[r²SCAN with HSE06 band edges] cubic SrTiO3 [Pm-3m], Al on Ti's site, in the growth that favours it most, with chemical potentials relative to the elements of -6.88 eV for Al and -8.87 eV for Ti (remark: not checked against measurements): formation energy with Fermi level at valence band top (charge +1) = 0.68 eV
[r2SCAN] non-crystalline InGaZnO4, O atom (bonded to 2 Ga and 1 Zn; 3.20 Å from the defect) at an O vacancy with one H 2.2 Å away (charge -1; as H on metal; the missing O was bonded to 1 Ga and 2 Zn; the metals nearest to the vacant site are Zn at 1.6 Å, Ga at 1.7 Å, Zn at 1.7 Å, Zn at 2.7 Å and Zn at 3.3 Å) (remark: not checked against measurements; a learned potential made the glass; it may ionize in a larger cell; metals trap two of the electrons, and in HSE06 such forms are almost never as stable as charge +1; without the cell's charged background, about 0.2 eV higher per unit of positive charge; with the core hole its sign may differ): initial-state O 1s binding-energy shift (relative to its element's mean in the defect-free film) = 0.34 eV, initial-state O 1s binding-energy shift (relative to the same atom without the defect) = 0.23 eV